Calculated properties

Calculations on CdZn2S3 [P3m1] ((0001) biaxial strain, ε = +1.6%) with Stillinger-Weber (force field) yield a strain energy of 5.131 meV per atom and an average in-plane stress (tensile positive) of 2.412 GPa.

With revTPSS, we obtain for Co4C2AsCl [P-6m2] (pressure: 4 GPa) a calculated band gap Eg of 0.00 eV.

Calculations on cubic HfO2 [Fm-3m] with DFT (r2SCAN) yield an average electron effective mass of 0.85 m₀.

Calculations on Sr3HfTi2O9 [P4/mmm] ((100) biaxial strain, ε = +1%) with SevenNet-0 (machine-learned potential) yield a volume per atom of 13.1 Å³ per atom.

With PBE+U, we obtain for RbCoGe3O8 [C2] a net spin moment of 0.00 Bohr magnetons per atom.

With optB88-vdW, we obtain for TiV2NbO8 [Immm] a volume per atom of 10.7 Å³ per atom.

With DFT-LDA, we obtain for calcite-type MnCO3 (strained +3% in shear between [0001] and [11-20]) (remark: not the ground state) a maximum local spin moment of 4.821 Bohr magnetons. Experiment gives unstrained MnCO3 (calcite, R-3c) an ordered moment of 5 μB (for Mn).

Calculations on Cs3KAg2Sb2 [Pm] (-1.5% biaxial strain in the (001) plane) with DFT (PBE) yield a volume per atom of 41.5 Å³ per atom.